Simulation summary

We ran r2SCAN on a Zn atom (bonded to 5 O; to 4 O without the defect; 3.96 Å from the defect) at interstitial H (charge -1; as H on metal; nearest metals Zn at 1.8 Å, Ga at 1.8 Å, In at 2.1 Å, In at 2.7 Å and Zn at 3.1 Å) in amorphous InGaZnO4 (a-InGaZnO4) (remark: such values missed their lab check; a learned potential made the glass; usually not the lowest form at this charge; the sign means little, as η is near 1) and found that its ⁶⁷Zn quadrupole coupling constant (C_Q) is 15.9 MHz and its quadrupolar asymmetry is 0.93.

We ran r2SCAN on r2SCAN+rVV10 geometries on a C atom (in a molecule with no bond to the surface; bonded to 3 H and C; one of 2 alike) of intact adsorbed 3-hexyne on amorphous SiO2 surface at a coverage of 4.1 OH per nm² (coverage 0.69 per nm²) (remark: one small patch, and a learned potential made the glass; the surface is metastable, as it has a lower form) and found that its C Bader charge (ground state) is 0.02 e, its net Bader charge of the core-ionized carbon atom, core-hole charge included is -1.07 e, its gain in QTAIM electron population of the adsorbate due to the core hole (exaggerates the charge transfer) is 0.04 and its range of initial-state C 1s core-level shifts among like atoms (max − min) is 0.16 eV.